DFT results

formula	space group	case	method	remark	energy relative to the ferromagnetic start [meV per V atom]
PbS3V	Cmc2_1	AFM stacking of FM (100) layers	hybrid DFT (HSE06)	doubtful: it includes the strain energy of another functional's geometry	11.35
In3O6V	R3	AFM stacking of FM (10-10) layers	mBEEF	doubtful: it includes the strain energy of another functional's geometry	-42.25
Se5V	Cmcm	spin polarization neglected	r2SCAN-L	doubtful: it includes the strain energy of another functional's geometry	320.8
SnVF5	Immm	no spin	LDA+U	doubtful: it includes the strain energy of another functional's geometry	1618
PbVO3	P21/m	no spin	PBEsol+SOC	doubtful: it includes the strain energy of another functional's geometry	146.4
HfS4V	I-4	AFM stacking of FM (101) layers	DFT (r2SCAN)	doubtful: it includes the strain energy of another functional's geometry	8.09
Bi5O12V2	C2/m	spin polarization neglected	DFT (r2SCAN)	-	123.8
HgS2V	Pmc2_1	spin polarization neglected	HSE06+D3(BJ)	doubtful: it includes the strain energy of another functional's geometry	253.1